DFT results

r²SCAN run on Ag₅Pb₂O₆ in #162 finished: states at Fermi level with spin-orbit coupling = 0.10 per eV per atom